orthorhombic BiN2F5 (Immm, No. 71), biaxial ε_∥ = +1.5%, (100) plane / HSE06+D3 / volume 18.9 Å^3/atom